Q: What does r2SCAN+rVV10 give for a surface Ru atom (bonded to O and 9 Ru, and to N of the adsorbate; 0.9 Å below the adsorbate-free surface's top heavy atom; one of 2 alike) beside intact adsorbed Ti(NMe2)4 on Ru(0001) with one hcp-bound O atom per four top-layer Ru atoms (2×2 periodicity) (surface concentration Γ = 0.99 nm⁻²)?
A: The Ru–O bond length is 2.08 Å, the d_min(Ru–Ru) is 2.51 Å, the longest Ru–Ru bond length is 3.02 Å and the Ru–N bond length to the adsorbate is 2.22 Å.